According to DFT-r2SCAN, CrCsS2 in Immm, orthorhombic ((100)-layered antiferromagnetic order) has a cell volume per atom of 30.6 A^3/atom.

According to rigid-ion Morse (force field), anatase-type zirconium oxide in I4_1/amd, tetragonal has a ΔE relative to P3121 of -752.3 meV per atom.